orthorhombic CrCo3 [Pmmn]; GGA-PBEsol (remark: doubtful); lowest optical-branch frequency at the BZ center (negative for an imaginary mode): 162.6 cm^-1